Formula, Symmetry, System, Functional, Superconducting temperature by isotropic Eliashberg theory [K]
B1 ScSe, -, -, isotropic Eliashberg theory in PBEsol, 7.6
Tm2Ho3S6, C2/m, -, isotropic Eliashberg theory in r2SCAN, 0.4
MoH2, Fm-3m, spin-orbit: if heavy, isotropic Eliashberg theory in r2SCAN, 11.7
tetragonal Mo5Si3, I4/mcm, -, isotropic Eliashberg theory in r2SCAN, 1.3
ZnAg2Ba6, Fmmm, -, isotropic Eliashberg theory in r2SCAN, 0.0
GaZn3Mg2, P63/mmc, -, isotropic Eliashberg theory in r2SCAN, 0.2
Ni3CoP8, R-3, spin-orbit: if heavy, isotropic Eliashberg theory in r2SCAN, 2.3
Al7Ti, P4/nmm, spin-orbit: if heavy, isotropic Eliashberg theory in r2SCAN, 0.1
Mg3B4O, R-3m, spin-orbit: if heavy, isotropic Eliashberg theory in r2SCAN, 18.6
Ni3CoSi8, Pm-3m, -, isotropic Eliashberg theory in r2SCAN, 0.0
AuBa2O4, I4/mmm, -, isotropic Eliashberg theory in PBEsol, 0.9
ScPtIn, P-62m, -, isotropic Eliashberg theory in r2SCAN, 3.0